DFT results

Compound	Symmetry	Functional	Result
orthorhombic nickel sulfate	Pnma	r2SCAN+U	m$_h$* (∥ a) 2.3 mₑ; m$_h$* (∥ b) 3.0 mₑ; effective hole mass along the crystallographic c axis 9.9 mₑ
monoclinic BaAg$_2$SiF$_8$	P2/m	r2SCAN	m$_h$* (∥ b) 4.5 mₑ; effective mass of holes at 18° to the c-axis 31 mₑ; hole mass 18° off the bc-plane normal 47 mₑ
orthorhombic calcium peroxide	Immm	r2SCAN	m$_h$* (∥ b) 1.2 mₑ; m$_h$* (∥ a) 1.3 mₑ; effective hole mass along the crystallographic c axis 1.4 mₑ
tetragonal Tl$_4$CdV$_5$O$_{15}$Cl	P4	r2SCAN	basal-plane hole effective mass 3.9 mₑ; effective hole mass along the crystallographic c axis 1.4 mₑ
orthorhombic CsLi$_2$Cl$_2$F	Cmcm	r2SCAN+rVV10	m$_h$* (∥ b) 3.0 mₑ; effective hole mass along the crystallographic c axis 3.0 mₑ; m$_h$* (∥ a) 31 mₑ
tetragonal Cu$_2$ZnZrS$_4$	I-42m	r2SCAN	basal-plane hole effective mass 2.3 mₑ; effective hole mass along the crystallographic c axis 5.2 mₑ
AgCrP2S6	P2/c	r2SCAN+rVV10	effective mass of holes at 23° to the ab-plane normal 1.6 mₑ; m$_h$* (∥ b) 2.2 mₑ; hole band mass in a direction inclined at 23° to [100] 2.4 mₑ
tetragonal Cs$_2$TcI$_5$Cl	I4mm	r2SCAN+rVV10	basal-plane hole effective mass 0.61 mₑ; effective hole mass along the crystallographic c axis 21 mₑ
monoclinic C$_8$H$_6$N$_3$NaO$_2$	C2/c	r2SCAN+rVV10	m$_h$* (∥ b) 6.5 mₑ; hole band mass in a direction inclined at 4° to [100] 8.6 mₑ
triclinic BiClF$_8$	P-1	r2SCAN+rVV10	effective hole mass 23° away from the [1−1−1] direction 14 mₑ; effective hole mass 11° away from the [1−11] direction 20 mₑ; effective hole mass 5° away from the [110] direction 47 mₑ
trigonal KNaReCl$_6$	P-31c	r2SCAN+rVV10	basal-plane hole effective mass 7.2 mₑ; effective hole mass along the crystallographic c axis 16 mₑ
CuMn(SeO4)2	C2/m	r2SCAN+U	m$_h$* (∥ b) 3.3 mₑ; effective hole mass along the crystallographic c axis 9.6 mₑ
monoclinic CsErP$_2$O$_7$	P2$_1$/c	r2SCAN	m$_h$* (∥ b) 8.8 mₑ; effective mass of holes at 9° to the ab-plane normal 11 mₑ; hole band mass in a direction inclined at 9° to [100] 39 mₑ
orthorhombic LiTlNpSe$_3$	Cmcm	r2SCAN+rVV10	m$_h$* (∥ a) 1.6 mₑ; m$_h$* (∥ b) 2.7 mₑ; effective hole mass along the crystallographic c axis 3.1 mₑ
monoclinic (C$_3$H$_6$O)(Br$_2$)	C2/c	r2SCAN+rVV10	m*$_h$ (∥ [101]) 0.88 mₑ; m$_h$* (∥ b) 4.9 mₑ; effective hole mass 23° away from the [10−1] direction 31 mₑ
PbBi6S10	R-3m	r2SCAN+rVV10	basal-plane hole effective mass 0.72 mₑ; effective hole mass along the crystallographic c axis 3.8 mₑ